r²SCAN predicts that an O atom (bonded to 2 In and 1 Ga; 3.18 Å from the defect) at an O vacancy (charge 0; the missing O was bonded to 2 In and 1 Ga; nearest metals In at 1.7 Å, In at 2.1 Å, Ga at 2.4 Å, Ga at 3.1 Å and Ga at 3.4 Å) in amorphous InGaZnO₄ cooled from the melt at 270 K/ps (remark: not checked against measurements; a learned potential made the glass; the structure isn't a minimum in HSE06; with the core hole its sign may differ) has a ΔEB(O 1s, initial state) with respect to the pristine-film O average of -0.06 eV and a change in the atom's initial-state O 1s binding energy on introducing the defect of 0.05 eV.